DFT results

GaSe, sheet by PET-OMAD-S (machine-learned potential) (remark: without LO-TO splitting) → highest zone-center phonon 298 cm⁻¹
ZrIr3B2 (No. 191) by SevenNet-l3i5 (machine-learned potential) (remark: without LO-TO splitting) → highest zone-center phonon 593 cm⁻¹